compound	symmetry	method	band gap E_g neglecting spin-orbit coupling (r2SCAN) [eV]
Cs₄SrPb₃F₁₂	Im3̄m	r2SCAN	3.91
C₁₃H₁₈BrNO₂	P1̄	r2SCAN	3.07